DFT results

* La2YLuO6 in Pm, monoclinic: r²SCAN calculated band-gap energy 4.4 eV
* Ta2NbC3 in I4/mmm, tetragonal: AM05 calculated band-gap energy 0.0 eV
* K2Ru4As3P in Amm2, orthorhombic: N12 calculated band-gap energy 0.0 eV
* Ga2Sc3N5 in C2/m, monoclinic, +3% (010) biaxial strain: r2SCAN0 calculated band-gap energy 3.3 eV
* C9H7As3 in P-1, at 1 GPa: r2SCAN+rVV10 calculated band-gap energy 0.8 eV
* HfZrIr2Co2In2 in P-4m2, tetragonal, -1.6% (001) biaxial strain: LDA calculated band-gap energy 0.0 eV
* Ba2Au3In4Ga in P-4m2, tetragonal: PBEsol calculated band-gap energy 0.0 eV
* LaIrAg in Imma, on the lattice of LaIrCu: PBEsol calculated band-gap energy 0.0 eV